Computed values

compound & system & method & remark & log10(θ) at adsorption-desorption equilibrium for the intact molecule, 250 °C, reactions ignored \\
\hline
amorphous SiO$_{2}$ with 4.1×10¹⁴ OH/cm² & trimethylaluminium adsorbed, 1.45 nm² periodic slab, gas held at 10 Pa & transition-state theory on HSE06-D3(BJ)//r2SCAN+rVV10 & not checked against measurements; one patch of a glass that a learned potential made; the slab has a lower form & -4.1 \\